HISS gives a vanadium dopant on an Al site in rhombohedral lanthanum aluminum oxide (spin magnetic moments of 0 and 1 μB in charge states +2 and +1, respectively) a mass-weighted displacement ΔQ between the charge states (+2/+1) of 1.64 amu^½ Å and a largest displacement of an atom between the charge states (+2/+1) of 0.09 Å.